Pm-3m YPd3(111) on top of P6_3/mmc WSe2(0001); r2SCAN+rVV10; shortest interatomic distance across the interface: 2.66 Å; potential step due to the interface dipole: -0.0295 eV
Pnma Ir2Si(010) on top of Ama2 Sr2GeSe4(100); r2SCAN+rVV10; shortest interatomic distance across the interface: 2.49 Å; potential step due to the interface dipole: 1.56 eV
Fm-3m Al(100) on top of I-42d CuAlTe2(103), lattice match 4; r2SCAN+rVV10; shortest interatomic distance across the interface: 2.34 Å; potential step due to the interface dipole: -0.559 eV
P6_3/mmc Be(0001) on top of I4_1/amd ZrSiO4(100); r2SCAN+rVV10; shortest interatomic distance across the interface: 1.62 Å; potential step due to the interface dipole: 1.34 eV
Fm-3m TiN(100) on top of Pnnm OsP2(101); r2SCAN+rVV10; shortest interatomic distance across the interface: 2.51 Å; potential step due to the interface dipole: -2.37 eV
Cmcm ScSi(001) on R-3c CaCO3(10-14); r2SCAN+rVV10; shortest interatomic distance across the interface: 2.11 Å; potential step due to the interface dipole: 0.632 eV
I4/mmm Ba4Sb2O(101) on top of P3_221 SiO2(10-10); r2SCAN+rVV10; shortest interatomic distance across the interface: 1.59 Å
P6/mmm VB2(10-11) on top of I4_1/amd TiO2(101); r2SCAN+rVV10; shortest interatomic distance across the interface: 1.41 Å; potential step due to the interface dipole: -0.355 eV
Fm-3m Fe3Al(111) on top of R-3c Al2O3(0001); r2SCAN+rVV10; shortest interatomic distance across the interface: 2.11 Å; potential step due to the interface dipole: 1.01 eV
Pm-3m ScPt(110) on top of Fm-3m KH(100), lattice match 2; r2SCAN+rVV10; shortest interatomic distance across the interface: 2.07 Å; potential step due to the interface dipole: 2.84 eV
P-3m1 PtTe2(0001) on Pnma LaAsTe(100); r2SCAN+rVV10; shortest interatomic distance across the interface: 3.27 Å; potential step due to the interface dipole: 1.91 eV
Fm-3m NiSi2(111) on top of Fm-3m Xe(111); r2SCAN+rVV10; shortest interatomic distance across the interface: 3.82 Å; potential step due to the interface dipole: 0.220 eV
Fm-3m NbN(100) on Pna21 CdP2(010); r2SCAN+rVV10; shortest interatomic distance across the interface: 2.49 Å; potential step due to the interface dipole: -0.721 eV
Fm-3m Ir(111) on top of P3_121 GeO2(10-11); r2SCAN+rVV10; shortest interatomic distance across the interface: 1.98 Å
Fm-3m Ag(111) on top of P6_3/mmc K3Sb(0001); r2SCAN+rVV10; shortest interatomic distance across the interface: 2.88 Å; potential step due to the interface dipole: 2.51 eV
P63/mmc Hf(0001) on Cm AlGa3N4(010) [wurtzite (11-20)]; r2SCAN+rVV10; shortest interatomic distance across the interface: 2.13 Å; potential step due to the interface dipole: 0.791 eV
Cc Cu2GeSe3(010) on top of Fd-3m MgSc2S4(110); r2SCAN+rVV10; shortest interatomic distance across the interface: 2.23 Å
Fm-3m Ag(110) on top of Cmcm InVO4(001), lattice match 2; r2SCAN+rVV10; shortest interatomic distance across the interface: 2.20 Å; potential step due to the interface dipole: -1.25 eV
Fm-3m Pd(111) on top of P6_3/mmc Na3P(10-10), lattice match 3; r2SCAN+rVV10; shortest interatomic distance across the interface: 2.24 Å; potential step due to the interface dipole: 3.46 eV
Fm-3m Al(100) on top of P6_322 CaTa4O11(10-12); r2SCAN+rVV10; shortest interatomic distance across the interface: 1.78 Å; potential step due to the interface dipole: 0.335 eV
P6_3/mmc Ta4AlC3(0001) on top of Cmcm YGe3(010); r2SCAN+rVV10; shortest interatomic distance across the interface: 2.70 Å
Fm-3m Cu(111) on top of I4/mmm K2UO4(001); r2SCAN+rVV10; shortest interatomic distance across the interface: 2.21 Å; potential step due to the interface dipole: 2.67 eV
Pca21 Bi2MoO6(120) on P3221 SiO2(10-10); r2SCAN+rVV10; shortest interatomic distance across the interface: 1.63 Å
P6_3/mmc Ti(10-11) on top of P-31m InSiTe3(0001); r2SCAN+rVV10; shortest interatomic distance across the interface: 2.57 Å; potential step due to the interface dipole: -0.791 eV
Pnnm Pd2B(010) on top of R-3 La4Ti3O12(01-12); r2SCAN+rVV10; shortest interatomic distance across the interface: 2.12 Å; potential step due to the interface dipole: 1.92 eV
P6_422 TaSi2(10-10) on top of F-43m GaAs(110); r2SCAN+rVV10; shortest interatomic distance across the interface: 2.44 Å; potential step due to the interface dipole: -0.861 eV
P6_3/mmc Ru(0001) on top of R-3 Te4O9(0001); r2SCAN+rVV10; shortest interatomic distance across the interface: 2.06 Å; potential step due to the interface dipole: 0.383 eV
P-3m1 SiTe2(01-11) on top of Fm-3m PbS(100); r2SCAN+rVV10; shortest interatomic distance across the interface: 3.27 Å; potential step due to the interface dipole: 0.264 eV
Pm-3m MgPd(110) on top of C2/m Sc2Si2O7(110); r2SCAN+rVV10; shortest interatomic distance across the interface: 2.00 Å; potential step due to the interface dipole: 0.530 eV
Fm-3m Pb(100) on top of P-4m2 Si3Ge(110) [diamond structure (100)]; r2SCAN+rVV10; shortest interatomic distance across the interface: 2.71 Å; potential step due to the interface dipole: -0.944 eV
P6_3/mmc Ru(10-10) on top of I-42d CuGaSe2(101); r2SCAN+rVV10; shortest interatomic distance across the interface: 2.43 Å; potential step due to the interface dipole: -0.301 eV
P-62m Yb3Si5(10-10) on top of I4/mmm La2O2Te(101); r2SCAN+rVV10; shortest interatomic distance across the interface: 2.28 Å; potential step due to the interface dipole: 1.51 eV